First-principles data

With r2SCAN meta-GGA, we obtain for Sr2Rh3AgSb4 (P-4m2) a total DOS at the Fermi energy calculated with SOC of 0.50 per eV per atom. Calculations on TiCoPtAl (F-43m) with r2SCAN meta-GGA yield an avg. Bader charge (Ti) of 1.50 e, an avg. Bader charge (Co) of -0.57 e, an avg. Bader charge (Pt) of -2.78 e and an avg. Bader charge (Al) of 1.85 e. With HSE06 hybrid DFT, we obtain for Tl2CaCuCl6 (P4/mmm) a magnitude of the largest Cu magnetic moment within atomic spheres of 0.70 Bohr magnetons. With r2SCAN meta-GGA, we obtain for CsSb2F11 (P2_1/c) a ⟨V_Bader⟩(Cs) of 36.4 Å³, a ⟨V_Bader⟩(Sb) of 8.4 Å³ and a ⟨V_Bader⟩(F) of 16.5 Å³. Calculations on MgCu4Au (F-43m) with r2SCAN meta-GGA yield a CIE L* of 85, a CIELAB red-green coordinate a* of 3, a colour coordinate b* of 5 and a C* of 6. Calculations on LaY2Si6 (P6/mmm) with r2SCAN meta-GGA yield a CIE L* of 86, a CIELAB red-green coordinate a* of 0.00, a colour coordinate b* of 4 and a C* of 4. With r2SCAN meta-GGA, we obtain for FeNi (Cm) a Fe 3d projected DOS at the Fermi level (states/eV per Fe atom) of 0.64 and a Ni 3d projected DOS at the Fermi level (states/eV per Ni atom) of 0.59. With r2SCAN meta-GGA, we obtain for CuAu3Zn2 (Cmmm) a Cu 3d projected DOS at the Fermi level (states/eV per Cu atom) of 0.10, an Au 5d projected DOS at the Fermi level (states/eV per Au atom) of 0.065 and a Zn 3d projected DOS at the Fermi level (states/eV per Zn atom) of 0.006. Calculations on Sc2VCo2 (C2/c) with r2SCAN meta-GGA yield an electron occupation of the 3d subshell per scandium atom of 1.8, a Sc 3d-band center vs. EF (occupied states) of -1.88 eV, an electron occupation of the 3d subshell per vanadium atom of 4.0, a V 3d-band center vs. EF (occupied states) of -1.86 eV, an electron occupation of the 3d subshell per cobalt atom of 7.9 and a Co 3d-band center vs. EF (occupied states) of -2.21 eV. With r2SCAN meta-GGA, we obtain for Y6TaO12 (R-3) a density-of-states mass of conduction electrons of 6.0 m_e, an effective DOS Nc (T = 300 K) of 3.6e+20 cm⁻³, a spacing of the two lowest conduction bands in the spin channel of the CBM of 4.06 eV, a hole effective mass of 7.3 m_e, a mdh* of 8.8 m_e and an effective density of states at the valence band edge at 300 K of 6.5e+20 cm⁻³. Calculations on FrAcPo2 (R-3m) with r²SCAN+rVV10 yield an atomic volume of 49 A^3/atom. Calculations on Mo2O2(PO4)(P2O7) (Cc) with r²SCAN+U yield a crystal density of 2.93 g/cm^3.